Computed values

r2SCAN gives a Ru interstitial defect (Ru_i) in Dy2O3 [Ia-3, no. 206] a ruthenium Bader net charge at a total defect charge of +5 of 1.91 e, a ruthenium Bader net charge at a total defect charge of +4 of 1.60 e, a ruthenium Bader net charge at a total defect charge of +3 of 1.28 e, a ruthenium Bader net charge at a total defect charge of +2 of 0.89 e, a ruthenium Bader net charge at a total defect charge of +1 of 0.51 e and a ruthenium Bader net charge at a total defect charge of 0 of 0.12 e.
r2SCAN gives a Ru-on-Mg substitution (Ru_Mg) in MgZn3Se4 [P-43m, no. 215] (an ordered alloy) a ruthenium Bader net charge at a total defect charge of +2 of 0.60 e, a ruthenium Bader net charge at a total defect charge of +1 of 0.56 e and a ruthenium Bader net charge at a total defect charge of -1 of 0.36 e.